P4 Pd1 Sr3 (space group Immm), calcium replacing strontium (Ca_Sr) (8-fold site), 1 out of 12 by PBEsol => average DOS within approximately ±0.4 eV of the Fermi level 0.300 states/eV per atom
Ag1 Ir1 Mo5 Ti1 (space group Pmm2), gold replacing silver (Au_Ag), 1 out of 4 by HSE06 => average DOS within approximately ±0.4 eV of the Fermi level 0.708 states/eV per atom